DFT results

## YAu2Si in Cmcm
r2SCAN results
volume: 19 Å³/atom

## SrTiO₃(110) deposited on Ga₂AsP(100) [zincblende (110)]
r²SCAN+rVV10 results
work of separation: 1.27 J/m²
shortest distance across: 1.97 Å
interface dipole: -1.48 eV

## Nb₂CP MAX phase
r2SCAN results
volume: 14 Å³/atom

## CuAl₂(110) on top of BaAgSb(112̄0), fit 3
r²SCAN+rVV10 with HSE06 band edges results
remark: this method failed a lab check: a barrier's change between two metals on one substrate
electron barrier: 0.433 eV
hole barrier: -0.0783 eV

## amorphous La₂Si₂O₇/GaN heterojunction
r2SCAN results
remark: a learned potential made the glass
insulator density: 4.48 g/cm³
insulator's optical permittivity: 3.16

## BaGeO₃(001) on a Sr₄P₂O(101) substrate
r²SCAN+rVV10 with HSE06 band edges results
valence offset (film less substrate): -4.24 eV
conduction offset (film less substrate): -0.640 eV

## ZrIr₃(100) deposited on ZrN(100)
r²SCAN+rVV10 results
work of separation: 3.87 J/m²
shortest distance across: 2.20 Å
contact potential: 3.00 eV

## BaTiSi₃O₉(0001) on a ZrSiO₄(100) substrate
r²SCAN+rVV10 with HSE06 band edges results
valence offset (film less substrate): 1.06 eV
conduction offset (film less substrate): -0.365 eV

## SnSe₂/MoO₃ heterobilayer
HSE06 with r²SCAN's spin-orbit shift results
remark: unreliable, as it has next to no gap
calculated lower sheet's gap: 3.04 eV
calculated upper sheet's gap: 1.45 eV

## SnS monolayer contacted by Ta₂Se
r²SCAN+rVV10 with HSE06 band edges results
remark: this method failed a lab check: a barrier's change between two contacts, against spectra
electron barrier: 0.866 eV
hole barrier: 1.27 eV

## Im-3m Nb(100) on P42/mnm SnO2(110), fit 2
r²SCAN+rVV10 with HSE06 band edges results
remark: this method failed a lab check: a barrier's change between two metals on one substrate
electron barrier: -0.360 eV
hole barrier: 3.21 eV

## PdSb₂(110) deposited on cubic ZnS(110)
r²SCAN+rVV10 results
remark: this method failed a lab check: work of separation
work of separation: 0.892 J/m²

## InP(110) on a tetragonal ZrO₂(100) substrate
r²SCAN+rVV10 with HSE06 band edges results
valence offset (film less substrate): 3.04 eV
conduction offset (film less substrate): -1.27 eV

## Ni₃Sn₄(100) deposited on NiSi₂(111)
r²SCAN+rVV10 results
work of separation: 2.20 J/m²
shortest distance across: 2.27 Å
contact potential: -0.149 eV

## V(110) deposited on monoclinic Al₂O₃(100)
r²SCAN+rVV10 results
shortest distance across: 2.08 Å
interface dipole: 1.81 eV

## Cu(111) on top of NaMgAs(001)
r²SCAN+rVV10 with HSE06 band edges results
remark: this method failed a lab check: a barrier's change between two metals on one substrate
electron barrier: 0.647 eV
hole barrier: 1.11 eV